* a-HfO₂ with a surface OH coverage of 6.7 per nm², reaction O-H* + Hf(NMe2)4 → O-Hf(NMe2)3* + HNMe2 (Hf(NMe2)4 = tetrakis(dimethylamido)hafnium) at a full inhibitor layer of octylphosphonic acid (bound by OctPO3H2 + OH* → PC8H17O3* + H* + H2O; 5.0 per nm²), less one molecule per cell,, at a gas pressure of 10 Pa, in a 1.19 nm² simulation cell: transition-state theory on optB88-vdW//r2SCAN+rVV10 (remark: not checked against measurements; from a constrained structure, not a true saddle; one patch of a glass that a learned potential made; the final products' energy is unknown; the reference layer relaxed to a lower form; with estimated vibrations) base-10 logarithm of the per-site net rate in s⁻¹ at 150 °C, assuming no competing reactions -62.1, base-10 logarithm of the per-site net rate in s⁻¹ at 250 °C, assuming no competing reactions -51.3, base-10 logarithm of the per-site net rate in s⁻¹ at 350 °C, assuming no competing reactions -43.9
* a-SiO₂ with a surface OH coverage of 4.1 per nm², reaction O-H* + MoO2Cl2 → O-MoO2Cl* + HCl at a full inhibitor layer of (dimethylamino)dimethyl(3,3,3-trifluoropropyl)silane (bound by SiMe2(C2H4CF3)(NMe2) + H* → SiC5H10F3* + C2H7N; 2.1 per nm²), less one molecule per cell,, at a gas pressure of 10 Pa, in a 1.45 nm² simulation cell: transition-state theory on r2SCAN+rVV10 (remark: not checked against measurements; one patch of a glass that a learned potential made; the slab has a lower form; with estimated vibrations) base-10 logarithm of the per-site net rate in s⁻¹ at 250 °C, assuming no competing reactions -1.8, base-10 logarithm of the per-site net rate in s⁻¹ at 400 °C, assuming no competing reactions -1.8, base-10 logarithm of the per-site net rate in s⁻¹ at 550 °C, assuming no competing reactions -1.7